Formula	Symmetry	Theory	Energy of formation [eV/atom]
HfRh2Sn2	Pmmn	r2SCAN meta-GGA	-0.69
Y3CmV4O16	C222, no. 21	r2SCAN meta-GGA	-3.26
RbPbMoF6	Imma	r2SCAN+U	-2.77
Ca4Ir	I41/amd	r2SCAN meta-GGA	-0.28
Rb2CaBe2Se4 (rubidium calcium beryllium selenide)	C2/m, no. 12	r2SCAN+rVV10	-1.39
intermetallic Sc2ZrAu3	P2/m, no. 10	r2SCAN meta-GGA	-0.73
FeSeCl7	P1	r2SCAN+U+rVV10	-0.69
Y4GaTe3 (yttrium gallium telluride)	P2/c, no. 13	r2SCAN+rVV10	-1.43
La3Rh7B2 (lanthanum rhodium boride)	I4/mmm, no. 139	r2SCAN meta-GGA	-0.67
Zr3AgO (zirconium silver oxide)	Pm-3m, no. 221	r2SCAN meta-GGA	-1.11
Na2UTaO6 (sodium uranium tantalum oxide)	P4mm, no. 99	r2SCAN+U	-2.98
C12H13NO	P21, no. 4	r2SCAN+rVV10	-0.12